Calculated properties

Crystal, Space group, System, Functional, Remark, Result
zinc indium fluoride ZnInF5, C2/c, -, PBEsol, -, elastic Debye temperature 363.7 K
Sn3GeSe4, Pm, -2.25% uniaxial strain along [010], r2SCAN+rVV10, -, lowest optical phonon at the zone centre (negative if imaginary) 33.69 cm⁻¹
cubic BaO3Sn, Pm-3m, -, HSE06, -, highest zone-centre vibration of the computed cell 770.6 cm⁻¹
intermetallic LiScAuGa, F-43m, -, HSE06, -, theoretical band gap 0.64 eV
CuGeP3Si, Cm, -, optB88-vdW, -, volume 19.3 Å³/atom
AlAs2BaO8, P-3m1, -, PBEsol, without LO-TO splitting, top optical phonon 922 cm-1
Ta2V3Co, R-3m, -, PET-OMat-S (machine-learned potential), -, elastic constant C44 79.97 GPa; Poisson's ratio (Hill average) 0.322; longitudinal speed of sound in a polycrystal 5.279 km/s; transverse speed of sound in a polycrystal 2.703 km/s; elastic Debye temperature 369.3 K
intermetallic ScZn2, P-3m1, -, PET-OMAD-S (machine-learned potential), -, volume 16.3 Å³/atom
HRbS, Cmcm, (001) in-plane biaxial strain of +1%, r²SCAN, without LO-TO splitting, top optical phonon 2639 cm-1
intermetallic TiNbNi2Zn2, P-3m1, -, r²SCAN, -, density of states within about 0.2 eV of the Fermi level 0.423 states/eV per atom
Ag2B2SSe3, C2, -, LDA, doubtful, hole mass (harmonic mean over directions) 0.317 m_e
Ba2I2MgS2, I4/mmm, -, PBEsol, -, bulk modulus 36 GPa
vanadium germanide VGe, P213, cell parameters taken from RuGe, r²SCAN, -, density of states within about 0.2 eV of the Fermi level 0.487 states/eV per atom
intermetallic AgY2, P4/mmm, -, HSEsol+SOC, -, theoretical band gap 0.00 eV
MgCuAl, I4mm, on the lattice of MgZnAl, r²SCAN, -, phonon-limited resistivity at 300 K 9.3 μΩ cm
K2TiH6, P-62m, -, WC, -, volume 11.1 Å³/atom
TiMo6Ga, Amm2, -, PET-OMat-S (machine-learned potential), -, volume 15.7 Å³/atom
beryllium magnesium sulfide BeMg3S4, I-42m, -, r²SCAN, -, volume 20.4 Å³/atom
intermetallic SrCuIn2Sn, I4mm, -, r²SCAN, -, "density of states within about 0.2 eV of the Fermi level 0.241 states/eV per atom; Drude plasma energy (mean over directions) 4.584 eV; Drude plasma energy (in the basal plane) 5.260 eV; Drude plasma energy (along c) 2.773 eV; resistivity times mean free path, ρλ (mean over directions) 22.29 10⁻¹⁶ Ω m²; resistivity times mean free path, ρλ (in the basal plane) 17.35 10⁻¹⁶ Ω m²"
As2GaIn2Sb, Imm2, -, PBEsol, -, energy of formation -0.18 eV/atom
LuNbO4, C2/m, -, PBEsol, -, mean electronic relative permittivity 4.394; long-wavelength refractive index (mean over directions) 2.096
sodium zirconium selenide Na2ZrSe3, C2/m, -, LAK, doubtful: it includes the strain energy of another functional's geometry, energy of formation -1.50 eV/atom
CGe3Si2, I-4m2, -, LDA, -, lowest optical phonon at the zone centre (negative if imaginary) 85.88 cm⁻¹
YTiPt4Al2, P-6m2, on the lattice of YScPt4Al2, r²SCAN, -, phonon-limited resistivity at 300 K 33.3 μΩ cm
NbO8ScSi2, I-4m2, -, DD-r2SCANH, -, theoretical smallest direct gap 5.415 eV
La2AgCu, Amm2, -, PBEsol, -, density 7.300 g/cm³; mean distance to the nearest neighbour 2.910 Å; lattice constant a 4.660 Å; lattice constant b 3.998 Å; lattice constant c 10.97 Å; mean distance from the Ag site to its 9 nearest neighbours 3.061 Å
GeSbTe3, R-3, -, rVV10, without LO-TO splitting, top optical phonon 265 cm-1
intermetallic Zr2NbNi2, Immm, -, PBEsol, -, elastic Debye temperature 247.1 K
MnSc2S2Se2, P1, -, r²SCAN, -, largest spin moment on one atom 4.333 μB
K2CdSiS3Te, Cm, -, PBEsol, -, energy of formation -0.82 eV/atom
CsZnBiF6, P312, -1% biaxial strain in the (10-10) plane, PBEsol, -, volume 20.6 Å³/atom
Al5In2P3Sb4, R3m, -, PBEsol, -, bulk modulus 59 GPa